Simulation summary

crystal & case & functional & remark & ε(-1/-2) − E_VBM, a-Si3N4 [eV] \\
\hline
an N vacancy near the interface of SiO2 on Si3N4 & 3.6 Å into the amorphous Si3N4 from interface 2, at a site bonded to 3 Si & TASK & one site in one model; the glass itself may hold the carrier; the same calculation in HSE06 missed its lab check & 3.54 \\